{"formula": "zinc-blende CdTe", "sg": "F-43m", "case": "interstitial P", "xc": "r2SCAN+rVV10", "Bader charge on P for defect charge state q = +2 [e]": -0.12, "Bader charge on P for defect charge state q = +1 [e]": -0.31, "Bader charge on P for defect charge state q = 0 [e]": -0.58, "Bader charge on P for defect charge state q = -1 [e]": -0.68}